First-principles data

Calculations on hexagonal Ti$_6$Al$_3$C$_2$N (P6$_3$22) ((0001)-plane biaxial strain: -0.75%) with MGGAC yield a density of states within about 0.4 eV of the Fermi level of 0.389 states/eV per atom.
With r²SCAN, we obtain for trigonal Ni$_5$Co$_2$SiGe$_3$ (P3m1) (under +5.4% shear between [1$\bar{1}$00] and [11$\bar{2}$0]) a density of states within about 0.4 eV of the Fermi level of 0.641 states/eV per atom, an energy relative to the unstrained cell of 6.768 meV/atom and a shear stress of 3.394 GPa.
With vdW-DF-cx, we obtain for trigonal Pb$_3$Si$_5$C$_6$Ge$_2$ (P3m1) a density of states within about 0.4 eV of the Fermi level of 0.228 states/eV per atom.
With r²SCAN, we obtain for tetragonal CdMnSn (P4/nmm) (remark: not the ground state) a density of states within about 0.4 eV of the Fermi level of 0.453 states/eV per atom and a largest spin moment on one atom of 4.110 μB.
Calculations on trigonal Ti$_3$Si$_3$CN$_5$ (P3m1) with TASK yield a density of states within about 0.4 eV of the Fermi level of 0.239 states/eV per atom.
With PBEsol, we obtain for trigonal Sr$_3$Ag$_2$Zn$_2$Sb$_4$ (P$\bar{3}$m1) a density of states within about 0.4 eV of the Fermi level of 0.113 states/eV per atom.
With r²SCAN, we obtain for InCuO (R-3m) (remark: doubtful: the average over energy may be far from the value at the Fermi level itself, and can even change the other way) a density of states within about 0.4 eV of the Fermi level of 0.204 states/eV per atom.
Calculations on tetragonal CrNi (P4/mmm) with PBEsol yield a density of states within about 0.4 eV of the Fermi level of 1.131 states/eV per atom, a largest spin moment on one atom of 0.928 μB, a magnetocrystalline anisotropy (positive for an easy axis) of 0.011 meV/atom, a magnetocrystalline anisotropy per volume (positive for an easy axis) of 0.169 MJ/m³ and an orbital moment of the most magnetic element of -0.005 μB.
With r²SCAN, we obtain for tetragonal LaCu$_2$O$_4$ (I4$_1$/a) a density of states within about 0.4 eV of the Fermi level of 0.220 states/eV per atom, a spin polarisation near the Fermi level of 77.47 % and a largest spin moment on one atom of 0.322 μB.
Calculations on VSn4 (I-42m) (+2% uniaxial strain along [100], other dimensions held) with PBEsol yield a density of states within about 0.4 eV of the Fermi level of 0.625 states/eV per atom, an energy relative to the unstrained cell of 2.220 meV/atom and a uniaxial stress, positive in tension of 1.581 GPa.
With LDA, we obtain for rhombohedral Cr$_3$MnSe$_8$ (R$\bar{3}$m) ((0001)-plane biaxial strain: -4.5%) a density of states within about 0.4 eV of the Fermi level of 0.723 states/eV per atom, a spin polarisation near the Fermi level of 45.76 % and a largest spin moment on one atom of 2.552 μB.
With r²SCAN, we obtain for orthorhombic LaMn$_2$Sn$_2$N (Cmmm) (same cell size and shape as LaMn$_2$Ge$_2$N) a density of states within about 0.4 eV of the Fermi level of 0.463 states/eV per atom and a largest spin moment on one atom of 2.592 μB.
With r²SCAN, we obtain for trigonal In$_2$Al$_4$P$_3$Bi$_3$ (P3m1) a density of states within about 0.4 eV of the Fermi level of 0.123 states/eV per atom.
With PBEsol, we obtain for NaCuZrTe3 (Cmcm) a density of states within about 0.4 eV of the Fermi level of 0.193 states/eV per atom.
With PBEsol, we obtain for monoclinic TlCuSnTe$_3$ (P2$_1$/m) a density of states within about 0.4 eV of the Fermi level of 0.289 states/eV per atom.
Calculations on tetragonal Ba$_4$Zn$_6$TlInSn$_8$ (I$\bar{4}$2m) with HSE06 (remark: doubtful) yield a density of states within about 0.4 eV of the Fermi level of 0.195 states/eV per atom.